When Al3AsSb2 in P-4m2 (+2.25% strain along [001], no Poisson relaxation) is calculated with HSE06@PBE, the computed band gap is 1.31 eV. When CaZnSeTe in R3m (at 3 GPa) is calculated with HSE06@PBE, the computed band gap is 1.36 eV. We ran PBE on AlVAs2Br2 in I-4m2 (remark: doubtful) and found that its computed band gap is 0.00 eV. When CdHgSTe in Pmm2 is calculated with HSE06, the computed band gap is 0.57 eV.